| compound | space group | theory | largest atomic moment [μB] | magnetisation [T] | size of the spin polarisation at Fermi level [%] | lead of parallel spins over the best other order [meV per magnetic atom] |
|---|---|---|---|---|---|---|
| iron iridium oxide FeIrO4 | Cmmm, no. 65 | DFT (r2SCAN) | 3.72 | 0.58 | 29 | 5 |